Formula, Symmetry, Case, Functional, Remark, Work function [eV]
YSc2Pd4Zn, R-3m, "(11-20)-oriented surface, 9.1-Å-thick slab", PBEsol, -, 3.63
Mg3ZnAl3, P63/m, "(10-10)-oriented surface, 13.7-Å-thick slab", vdW-DF2, -, 4.02
BaNiGe, Cmce, "(001)-oriented surface, 11.6-Å-thick slab", PBEsol, -, 3.98
OsAl2, I4/mmm, "(001)-oriented surface, 4.1-Å-thick slab", mTASK, doubtful, 3.06
RuPtP, -, "(110) film, about 8 Å thick, with Au for the outermost Pt", HISS+SOC, -, 4.73
TaRu3Ge2, P4/mmm, "(101)-oriented surface, 11.4-Å-thick slab", r2SCAN, -, 4.60
UNi2In, Fm-3m, "(110) surface, 9.0 Å film", LDA, -, 3.45
Sc3O, P6322, "(11-20) surface, 13.9 Å film", HSE12s, -, 2.97
V5Mo3, P4/mmm, "(110)-oriented surface, 4.3-Å-thick slab", PBEsol, -, 4.66
La3W2N6, I4/mmm, "(101)-oriented surface, 3.9-Å-thick slab", rev-vdW-DF2, -, 2.64
Cr3Fe3GeAs2, P-62m, "(10-10)-oriented surface, 10.2-Å-thick slab", PBEsol, -, 4.27
ZrMo4, I4/m, "(100) surface, 3.6 Å film", HSE06, -, 4.20
NbRuCu, I4mm, "(110)-oriented surface, 6.8-Å-thick slab", HSE06, -, 4.64
SrIrIn2, Cmcm, "(001)-oriented surface, 4.0-Å-thick slab", PBEsol, -, 3.55
W2Co3Pt4, C2/m, "(110) surface, 10.3 Å film", vdW-DF2, -, 4.96
HfAgZn, P-62m, "(10-10) surface, 20.1 Å film", BEEF-vdW, -, 4.28
Nb2VAu, P4/mmm, "(110) surface, 6.8 Å film", PBEsol, -, 4.49
Hf2CuGe, P21/m, "(100) surface, 9.9 Å film", PBEsol, -, 3.49
Y2InSn2, P4/mbm, "(100)-oriented surface, 15.4-Å-thick slab", LDA, -, 3.62
SrNi2In2, C2/m, "(001)-oriented surface, 9.6-Å-thick slab", r2SCAN, -, 4.06
IrCoGa2, P4/mmm, "(110) surface, 4.2 Å film", r2SCAN, -, 4.83
LaNi2Ga, P63/mmc, "(10-10)-oriented surface, 3.6-Å-thick slab", r2SCAN+rVV10, -, 3.09
RuRh4, R-3m, "(10-11) surface, 9.2 Å film", r2SCAN, -, 4.79
Co2AgSn4, R-3m, "(10-11) surface, 10.7 Å film", HISS, -, 4.54